gas-phase conversion of BBr3 to BBr2OCH2CH3 via protonolysis by CH3CH2OH with release of HBr by PBE0-D3(BJ)//ωB97X-D3(BJ) => reaction enthalpy at 298 K -77.1 kJ/mol
gas-phase conversion of WOCl3F to WOCl4 via protonolysis by HCl with release of HF by PW6B95-D3(BJ)//ωB97X-D3(BJ) (remark: the same calculation in ωB97M-V missed its lab check on transition metals' reaction enthalpies) => reaction enthalpy at 298 K 18.5 kJ/mol
gas-phase protolysis NiCp(NO) + N2H4 → Ni(NH2NH)(NO) + CpH by PW6B95-D3(BJ)//ωB97X-D3(BJ) (remark: the same calculation in ωB97M-V missed its lab check on transition metals' reaction enthalpies; spin-contaminated) => reaction enthalpy at 298 K 140.7 kJ/mol
gas-phase conversion of Ti(CH3)Cl3 to Ti(CH3)Cl2I via protonolysis by HI with release of HCl by r2SCAN-D4//ωB97X-D3(BJ) (remark: the same calculation in ωB97M-V missed its lab check on transition metals' reaction enthalpies) => reaction enthalpy at 298 K 14.0 kJ/mol
gas-phase ligand-exchange pathway from Pt(CH2CHCH2)2 + SiH3N(CH3)2 to Pt(CH2CHCH2)(N(CH3)2) + SiH3CH2CHCH2 by ωB97M-V//ωB97X-D3(BJ) (remark: not checked against measurements) => reaction enthalpy at 298 K 101.7 kJ/mol, Gibbs energy of reaction at 100 °C and 1 bar 92.7 kJ/mol, Gibbs energy of reaction at 200 °C and 1 bar 90.8 kJ/mol, Gibbs energy of reaction at 300 °C and 1 bar 89.1 kJ/mol, Gibbs energy of reaction at 400 °C and 1 bar 87.4 kJ/mol
HfH2I2 + BH3 → HfH3I + BH2I (gas-phase ligand exchange) by PW6B95-D3(BJ)//ωB97X-D3(BJ) (remark: not checked against measurements) => reaction enthalpy at 298 K 128.8 kJ/mol
gas-phase ligand exchange Sb(N(CH3)2)3 + AlCl3 → Sb(N(CH3)2)2Cl + Al(N(CH3)2)Cl2 by PW6B95-D3(BJ)//ωB97X-D3(BJ) (remark: not checked against measurements) => reaction enthalpy at 298 K -35.2 kJ/mol